Simulation summary

r2SCAN gives a (210)-oriented surface of Be2 F4 Li3 O4 P1 (#81) a surface energy of 0.6 J/m².
r2SCAN gives a (001)-oriented surface of ordered K0.5Na0.5Ba0.5Sr0.5Ir3Ge3 (#99) a surface energy of 0.1 J/m².
r2SCAN gives a (11-20)-oriented surface of C1 Cs4 I3 N1 (#160) a surface energy of 0.2 J/m².
r2SCAN gives a (121)-oriented surface of ordered Zr0.5Ti0.5CrAs (#26) a surface energy of 1.5 J/m².
r2SCAN predicts that a (10-12)-oriented surface of Be1 Mn3 Nb2 (#194) has a surface energy of 2.5 J/m².
r2SCAN+rVV10 predicts that a (001)-oriented surface of Au1 Rh3 Y2 Zn2 (#123) has a surface energy of 1.5 J/m².
r2SCAN+U+rVV10 gives a (021)-oriented surface of Br3 Cl3 Fe1 W1 (#51) (remark: perhaps lowered by a distortion) a surface energy of 0.1 J/m².
r2SCAN gives a (010)-oriented surface of Cs1 Cu1 Hf1 S3 (#62) a surface energy of 0.5 J/m².
r2SCAN predicts that a (11-20)-oriented surface of sodium orthovanadate (#186) has a surface energy of 0.4 J/m².
r2SCAN gives a (11-22)-oriented surface of hexagonal lanthanum oxide (#164) a surface energy of 1.0 J/m².
r2SCAN gives a (221)-oriented surface of Cu2 S3 Se1 Si1 Zn1 (#8) a surface energy of 0.6 J/m².
r2SCAN+rVV10 predicts that a (40-1)-oriented surface of Br2 Cl4 S1 Tc2 (#12) has a surface energy of 0.2 J/m².